| Formula | System | Functional | Remark | Zn 2p3/2 binding energy shift relative to the substrate peak [eV] |
|---|---|---|---|---|
| hydroxylated wurtzite ZnO(0001) (5.6 bridging OH/nm²) | surface Zn atom (bonded to 4 O; 1.3 Å below the adsorbate-free surface's top heavy atom; one of 2 alike) beside reacted iPrOH (split into C3H7O (on Zn) and H (on O)), adsorption density 0.92 nm⁻² | HSE06 ΔSCF on r2SCAN+rVV10 geometries | the slab has an unscreened polarization field; the slab's own field lowers the top's lines by roughly 0.2 eV against the substrate's; other products may be lower | 0.73 |